According to transition-state theory on optB88-vdW//r²SCAN+rVV10, the reaction SiH2I2 → SiH2I* + I* at a full inhibitor layer of butanethiol (bound by BuSH → C4H9S* + ½ H2; 6.1 per nm²), less one molecule per cell, on clean W(110) (in-plane cell area 1.48 nm², pressure of the gas 10 Pa) (remark: not checked against measurements; from a constrained structure, not a true saddle; the inhibitors move aside, over an unknown barrier; the reference layer relaxed to a lower form; the top may be a constrained point on the way into the layer; with estimated vibrations) has a log10 of the surface reaction rate constant relative to the adsorbed state, k in s⁻¹, T = 400 °C of 10.3.
At the transition-state theory on optB88-vdW//r²SCAN+rVV10 level, the reaction Ru(chd)(CO)3 → Ru(CO)3* + chd* (Ru(chd)(CO)3 = tricarbonyl(1,3-cyclohexadiene)ruthenium) at a full inhibitor layer of pyridine (bound by pyridine → C5H4N* + ½ H2; 4.7 per nm²) on bare Cu(111) (1.48 nm² cell, gas at 10 Pa) (remark: not checked against measurements; a surface atom is drawn up, over an unknown barrier; from a constrained structure, not a true saddle; with estimated vibrations) shows a log10 of the surface reaction rate constant relative to the adsorbed state, k in s⁻¹, T = 250 °C of -17.2.
According to transition-state theory on HSE06-D3(BJ)//r²SCAN+rVV10, the reaction MoOF3* + H2 → MoHF3(OH)* on a-HfO₂ (6.7 OH/nm²) bearing O-MoOF₃* from O-H* + MoOF₄ → O-MoOF₃* + HF (in-plane cell area 1.19 nm², pressure of the gas 10 Pa) (remark: not checked against measurements; one patch of a glass that a learned potential made; the precursor's own reaction is doubtful; with estimated vibrations) has a log10 of the surface reaction rate constant relative to the adsorbed state, k in s⁻¹, T = 250 °C of -6.9.
According to transition-state theory on HSE06-D3(BJ)//r²SCAN+rVV10, the reaction Hf(NMe2)4 → Hf(NMe2)3* + NMe2* (Hf(NMe2)4 = tetrakis(dimethylamido)hafnium) at a full inhibitor layer of pyridine (bound by pyridine → C5H4N* + H*; 2.0 per nm²) on amorphous MoO3 with 4.1 OH per nm² (a model of molybdenum's native oxide) (1.46 nm² cell, gas at 10 Pa) (remark: not checked against measurements; a surface atom is drawn up, over an unknown barrier; from a constrained structure, not a true saddle; its electronic state is in doubt; one patch of a glass that a learned potential made; with estimated vibrations) has a log10 of the surface reaction rate constant relative to the adsorbed state, k in s⁻¹, T = 250 °C of 0.6.
At the transition-state theory on optB88-vdW//r²SCAN+rVV10 level, the reaction Mo(MeCp)(CO)2(NO) → Mo(MeCp)(CO)(NO)* + CO (Mo(MeCp)(CO)2(NO) = dicarbonyl(methylcyclopentadienyl)(nitrosyl)molybdenum) at a full inhibitor layer of (dimethylamino)trimethylsilane (bound by SiMe3(NMe2) + H* → SiC3H9* + C2H7N; 2.8 per nm²), less one molecule per cell, on amorphous SiO₂ with 4.1 OH/nm² (in-plane cell area 1.45 nm², pressure of the gas 10 Pa) (remark: not checked against measurements; an unconfirmed saddle; one patch of a glass that a learned potential made; the slab has a lower form; with estimated vibrations) shows a log10 of the surface reaction rate constant relative to the adsorbed state, k in s⁻¹, T = 250 °C of -4.3.
According to transition-state theory on HSE06-D3(BJ)//r²SCAN+rVV10, the reaction Ru(EtCp)* + H2 → RuH* + EtCpH on amorphous Si3N4 with 4.3 NH2 and 4.3 NH per nm², carrying the product of N-H* + Ru(EtCp)(NC4H4) → N-Ru(EtCp)* + pyrrole (in-plane cell area 1.16 nm², pressure of the gas 10 Pa) (remark: not checked against measurements; a lower path may exist; its edge-sharing tetrahedra may be unusually reactive; one patch of a glass that a learned potential made; the precursor's own reaction is doubtful; the saddle covers only part of the step; the slab has a lower form; with estimated vibrations) has a log10 of the surface reaction rate constant relative to the adsorbed state, k in s⁻¹, T = 250 °C of 1.5.
According to transition-state theory on rev-vdW-DF2//r²SCAN+rVV10, the reaction Ru(tmm)(CO)3 → Ru(tmm)(CO)2* + CO* (Ru(tmm)(CO)3 = tricarbonyl(trimethylenemethane)ruthenium) at a full inhibitor layer of octylphosphonic acid (bound by OctPO3H2 → PC8H18O3* + ½ H2; 5.0 per nm²) on bare TiN(100) slab (in-plane cell area 1.78 nm², pressure of the gas 10 Pa) (remark: not checked against measurements; from a constrained structure, not a true saddle; with estimated vibrations) has a log10 of the surface reaction rate constant relative to the adsorbed state, k in s⁻¹, T = 250 °C of -42.9.
According to transition-state theory on optB88-vdW//r²SCAN+rVV10, the reaction [C2H3O2]* + MoO2(acac)2 → acac* + [C2H3O2]MoO2(acac)* (MoO2(acac)2 = bis(acetylacetonato)dioxomolybdenum) at a full inhibitor layer of acetic acid (bound by AcOH + OH* → C2H3O2* + H2O; 5.4 per nm²) on amorphous Al2O3 with 7.2 OH per nm² (1.11 nm² cell, gas at 10 Pa) (remark: not checked against measurements; a higher saddle may lie on the way; crowded by its periodic images; from a constrained structure, not a true saddle; one patch of a glass that a learned potential made; the reference layer relaxed to a lower form; the slab has a lower form; with estimated vibrations) has a log10 of the surface reaction rate constant relative to the adsorbed state, k in s⁻¹, T = 250 °C of -16.6.
At the transition-state theory on ωB97M-V//r²SCAN+rVV10 level, the reaction Mo(NtBu)2(NMe2)2 → MoC12H30N4(H)* (in which the surface's Si-H bond parts, with what it took from the surface in brackets; Mo(NtBu)2(NMe2)2 = bis(tert-butylimido)bis(dimethylamido)molybdenum) on silicon (100) surface, 2×1 dimer reconstruction, with one hydrogen atom on each dimer atom (in-plane cell area 2.36 nm², pressure of the gas 10 Pa) (remark: r2SCAN+rVV10 missed its lab check on sticking probabilities; from a constrained structure, not a true saddle; with estimated vibrations) shows a log10 of the surface reaction rate constant relative to the adsorbed state, k in s⁻¹, T = 250 °C of 9.2.
At the transition-state theory on rev-vdW-DF2//r²SCAN+rVV10 level, the reaction [C7H5O2]* + Ru(EtCp)2 → EtCp* + [C7H5O2]Ru(EtCp)* (Ru(EtCp)2 = bis(ethylcyclopentadienyl)ruthenium) at a full inhibitor layer of benzoic acid (bound by PhCOOH → C7H5O2* + ½ H2; 1.9 per nm²) on bare Ru(0001) (1.57 nm² cell, gas at 10 Pa) (remark: not checked against measurements; from a constrained structure, not a true saddle; its electronic state is in doubt; with estimated vibrations) shows a log10 of the surface reaction rate constant relative to the adsorbed state, k in s⁻¹, T = 250 °C of -28.1.